DFT results

crystal, symmetry, system, functional, remark, result
B19 TiPt, -, "zirconium on the titanium site, with 12.5% zirconium", r²SCAN, -, "near-Fermi-level density of states (DOS, window half-width ≈ 0.4 eV) 0.857 states/eV per atom"
Sn4PbSe5S, C2/m, -, HSE06, -, "near-Fermi-level density of states (DOS, window half-width ≈ 0.4 eV) 0.327 states/eV per atom"
Mg₃Tl₂Ga₃, No. 12, -, WC, -, "near-Fermi-level density of states (DOS, window half-width ≈ 0.4 eV) 0.380 states/eV per atom"
Zr₃RuAl₃Ge₂, No. 157, "silicon on the germanium site, site fraction 1/6", PBEsol, -, "near-Fermi-level density of states (DOS, window half-width ≈ 0.4 eV) 0.542 states/eV per atom"
TaSiC₂, No. 115, -, LAK, -, "near-Fermi-level density of states (DOS, window half-width ≈ 0.4 eV) 0.235 states/eV per atom"
Mn₃GaN, No. 221, "iron on the gallium site, site fraction 1/7", PBEsol, -, "near-Fermi-level density of states (DOS, window half-width ≈ 0.4 eV) 0.898 states/eV per atom; spin polarization near the Fermi level -12.33 %; net spin magnetic moment per cell 25.54 μB; largest on-site spin moment 3.105 μB"
NiAs-type TiSe, -, "niobium on the titanium site, site fraction 1/18", HSE06, "doubtful: the k-mesh, or the interpolation on it, may be too coarse", "near-Fermi-level density of states (DOS, window half-width ≈ 0.4 eV) 0.422 states/eV per atom"
Si₅C, No. 36, "neutral fluorine interstitial, cell size N_atoms = 60", LDA, -, "near-Fermi-level density of states (DOS, window half-width ≈ 0.4 eV) 0.097 states/eV per atom"
Ta₇Cu₆, No. 166, "zirconium on the tantalum site (12-fold site), site fraction 1/28", HSE06, -, "near-Fermi-level density of states (DOS, window half-width ≈ 0.4 eV) 0.548 states/eV per atom"
Hf₃Si₂, No. 127, "zinc on the silicon site, site fraction 1/12", PBEsol, -, "near-Fermi-level density of states (DOS, window half-width ≈ 0.4 eV) 0.679 states/eV per atom"
V5Al2C3, R-3m, "neutral C vacancy (site 1 of 2), 40-atom cell", r2SCAN+D3(BJ)-ATM, -, "near-Fermi-level density of states (DOS, window half-width ≈ 0.4 eV) 0.523 states/eV per atom"
γ'-MoC, No. 194, -, LDA, -, "near-Fermi-level density of states (DOS, window half-width ≈ 0.4 eV) 0.401 states/eV per atom"
SrMgCu2, P63/mmc, "neutral C interstitial, 32-atom cell", rev-vdW-DF2, -, "near-Fermi-level density of states (DOS, window half-width ≈ 0.4 eV) 0.471 states/eV per atom"
Ta₃AsP₂, No. 187, -, HSE06, -, "near-Fermi-level density of states (DOS, window half-width ≈ 0.4 eV) 0.122 states/eV per atom"
Pd₁₂AgSn₃, No. 123, "indium on the tin site (site 1 of 2), site fraction 1/6", HSE06, -, "near-Fermi-level density of states (DOS, window half-width ≈ 0.4 eV) 0.468 states/eV per atom"
Pt₆NiZn₂, No. 69, "neutral vacancy on the platinum sublattice (next to 1 Ni, 8 Pt and 3 Zn), cell size N_atoms = 27", HSE06, -, "near-Fermi-level density of states (DOS, window half-width ≈ 0.4 eV) 0.523 states/eV per atom"
MgLaZn, No. 157, -, r²SCAN, -, "near-Fermi-level density of states (DOS, window half-width ≈ 0.4 eV) 0.812 states/eV per atom"
Y₈CN₃, No. 166, "tantalum on the yttrium site (next to 3 N), site fraction 1/32", MVS, -, "near-Fermi-level density of states (DOS, window half-width ≈ 0.4 eV) 0.581 states/eV per atom"
RbMnVBr₆, No. 149, -, r2SCAN+rVV10, "doubtful: the run may have ended in a false, metastable or unconverged electronic or spin state", "near-Fermi-level density of states (DOS, window half-width ≈ 0.4 eV) 0.449 states/eV per atom"
La₈Rh₅Co, No. 82, "manganese on the rhodium site (site 1 of 2), site fraction 1/10", HSE12, "doubtful: the cells may be in different spin or electronic states, so their differences needn't come from the stated change", "near-Fermi-level density of states (DOS, window half-width ≈ 0.4 eV) 0.527 states/eV per atom"
Mo₂RhPt, No. 25, "neutral vacancy on the platinum sublattice, cell size N_atoms = 32", r²SCAN, -, "near-Fermi-level density of states (DOS, window half-width ≈ 0.4 eV) 0.701 states/eV per atom"
Mg14ZrAl, Amm2, -, r²SCAN, -, "near-Fermi-level density of states (DOS, window half-width ≈ 0.4 eV) 0.458 states/eV per atom"
half-Heusler ZrRuSb, -, -, PBEsol, -, "near-Fermi-level density of states (DOS, window half-width ≈ 0.4 eV) 1.106 states/eV per atom"
La₂ScRh₄P₃, No. 115, "neutral vacancy on the lanthanum sublattice, cell size N_atoms = 30", PBEsol, -, "near-Fermi-level density of states (DOS, window half-width ≈ 0.4 eV) 0.547 states/eV per atom"
Sr₄PSe₂, No. 63, "tellurium on the phosphorus site, site fraction 1/6", HSE06, -, "near-Fermi-level density of states (DOS, window half-width ≈ 0.4 eV) 0.366 states/eV per atom"
MgHf₂C, No. 166, -, HSE06, -, "near-Fermi-level density of states (DOS, window half-width ≈ 0.4 eV) 0.345 states/eV per atom"
VZn₂Ga, No. 123, -, r²SCAN, -, "near-Fermi-level density of states (DOS, window half-width ≈ 0.4 eV) 0.325 states/eV per atom"
Ca₂BiAs, No. 123, "lead on the bismuth site, site fraction 1/8", HSE06, -, "near-Fermi-level density of states (DOS, window half-width ≈ 0.4 eV) 0.334 states/eV per atom"
La₂Ir₄CuAs₃, No. 115, "neutral arsenic on the iridium site (site 2 of 3), cell size N_atoms = 40", N12, -, "near-Fermi-level density of states (DOS, window half-width ≈ 0.4 eV) 0.484 states/eV per atom"
W₂Ir₉Pd, No. 123, "nickel on the palladium site, site fraction 1/4", HSE06, -, "near-Fermi-level density of states (DOS, window half-width ≈ 0.4 eV) 0.439 states/eV per atom"
ScIrAu₂, No. 123, "neutral iridium on the gold site, cell size N_atoms = 32", HLE17, -, "near-Fermi-level density of states (DOS, window half-width ≈ 0.4 eV) 0.230 states/eV per atom"
Ca₂PdAu, No. 123, "neutral hydrogen interstitial, cell size N_atoms = 32", optB88-vdW, -, "near-Fermi-level density of states (DOS, window half-width ≈ 0.4 eV) 0.466 states/eV per atom"